Task: estimate the r2SCAN+D3(BJ)-ATM result for the intermetallic Cs2Rb2HgBi2(11-20) surface (R-3m) (15.9 Å thick film).
Answer: conduction band minimum below the vacuum level 2.17 eV

Q: What does HISS+SOC give for a freestanding sheet of LaHCl2 (R3m) (3 ML) (remark: doubtful)?
A: The conduction band minimum below the vacuum level is 2.54 eV.

Q: What does r2SCAN+rVV10 give for the corundum-type indium(III) oxide(11-20) surface (5.5 Å thick film)?
A: The conduction band minimum below the vacuum level is 5.47 eV.
Experimentally, In2O3 (Ia-3) has an electron affinity of 4.5 eV.

Task: estimate the r2SCAN+SOC result for a (11-20) slab of magnesium lead fluoride (MgPbF6) (R-3) (5.3 Å thick film).
Answer: conduction band minimum below the vacuum level 6.49 eV

Task: estimate the r2SCAN+rVV10 result for the (001) surface of Gd2S3-type Y2O3 (Pnma) (12.8 Å film).
Answer: conduction band minimum below the vacuum level 1.44 eV
As measured, Y2O3 (Ia-3) has an electron affinity of 1.84 eV.

Q: What does r2SCAN meta-GGA give for a (110) slab of lithium zinc germanate (Li2ZnGeO4) (Pmn21) (8.2 Å thick film)?
A: The conduction band minimum below the vacuum level is 2.54 eV.

Task: estimate the HISS result for a (100) slab of lithium copper oxide (Li5CuO4) (P-1) (6.6 Å thick film).
Answer: conduction band minimum below the vacuum level 2.30 eV

Task: estimate the HSE06 hybrid DFT result for the (001) surface of SrV2O6 (C2/c) (8.4 Å film).
Answer: conduction band minimum below the vacuum level 3.38 eV

Task: estimate the HSE12 result for a (11-20) slab of magnesium lanthanum tin oxide (MgLa2SnO6) (R-3) (11.4 Å thick film).
Answer: conduction band minimum below the vacuum level 2.42 eV

Task: estimate the DFT (PBEsol) result for the InGa2P2Sb(010) surface (Cm) (6.2 Å thick film).
Answer: conduction band minimum below the vacuum level 4.81 eV

Task: estimate the HISS+SOC result for chlorine-site bromine in a sheet of SbSeCl (1 in every 12 substituted) (remark: doubtful).
Answer: conduction band minimum below the vacuum level 4.46 eV

Task: estimate the DFT-LDA result for a (0001) film of Ge3N4 (about 8 Å thick, with As for the outermost N).
Answer: conduction band minimum below the vacuum level 4.85 eV

Q: What does r2SCAN meta-GGA give for the (001) surface of alpha-cristobalite BeF2 (P41212) (5.0 Å film)?
A: The conduction band minimum below the vacuum level is 1.71 eV.

Task: estimate the DFT (PBEsol) result for a (001) slab of lithium hexafluorostannate (Li2SnF6) (P42/mnm) (4.6 Å thick film).
Answer: conduction band minimum below the vacuum level 3.11 eV

Q: What does HSEsol give for the (010) surface of In2ZrTe3 (C2/m) (6.4 Å film)?
A: The conduction band minimum below the vacuum level is 4.28 eV.

Q: What does optB86b-vdW give for the (001) surface of CsInBr2 (C2/c) (16.7 Å film)?
A: The conduction band minimum below the vacuum level is 2.28 eV.